First-principles data

| Compound | System | Method | Remark | Cl 2p3/2 binding energy (referenced to the vacuum level of the adsorbate-free surface, calibrated to one measured line) [eV] |
|---|---|---|---|---|
| amorphous SiO2 surface at a coverage of 4.1 OH per nm² | Cl atom (in a molecule with no bond to the surface; bonded to W; one of 6 alike) of intact adsorbed WCl6, adsorbed at a surface density of 0.69 × 10¹⁴ per cm² | PBEsol ΔSCF on r2SCAN+rVV10 geometries | its lab check passed, but had no case like this; one small patch, and a learned potential made the glass; the surface is metastable, as it has a lower form; less sure, as electrons probably drifted into a level that the hole pulls down | 205.21 |